| compound | method | formation energy per atom [eV atom⁻¹] |
|---|---|---|
| CuPt-type GaAs0.5Sb0.5 | PET-OMAD-S (machine-learned potential) | -0.19 |